DFT results

crystal & system & functional & remark & result \\
\hline
a Ge dangling bond (backed by three Si) near the interface of SiO2 on relaxed Si0.75Ge0.25(001) & 0.5 Å into the Si0.75Ge0.25 from interface 2, total charge 0, reaction: Ge• + H2O → Ge-OH + H & RPBE & one path at one site in one model; the released atom ends up bonded, not free; not checked against measurements & energy of the transition state with respect to the neutral dangling bond plus free H$_2$O 1.46 eV; final-state energy relative to the isolated neutral dangling bond and gas-phase H$_2$O 0.88 eV \\
Si dangling bond back-bonded to three C atoms near the interface of SiO$_2$ on the polar faces of 4H-SiC (model 3) & 0.6 Å into the 4H-SiC from interface 1, the Si face, (0001), of 4H-SiC against SiO2, total charge 0, reaction: Si• + H2O → Si-OH + H & HISS & one path at one site in one model; the released atom ends up bonded, not free; the top is that of the reactants' approach, before the bond breaks; not checked against measurements & energy of the transition state with respect to the neutral dangling bond plus free H$_2$O 0.18 eV \\
Ge dangling bond back-bonded to two Ge and one O near the HfO$_2$/Ge(001) interface & 0.4 Å into the Ge from interface 2, the lower (001) face of Ge against HfO2, total charge 0, reaction: Ge• + H2O → Ge-OH + H & RPBE & one path at one site in one model; the released atom ends up bonded, not free; may include a change elsewhere in the stack; more than one step, with one saddle converged; not checked against measurements & energy of the transition state with respect to the neutral dangling bond plus free H$_2$O 1.48 eV \\